DFT (r2SCAN) predicts that Ta$_2$O$_5$ [C2/m] ((010) biaxial strain, ε = -0.75%) (remark: doubtful: it relaxed to a cell whose proportions differ from the given one's by over 8%) has a directionally averaged hole effective mass (harmonic mean) of 1.266 mₑ, a strain-induced change in total energy of 1.062 meV per atom and an average of the two in-plane principal stresses (tension taken as positive) of -1.103 GPa.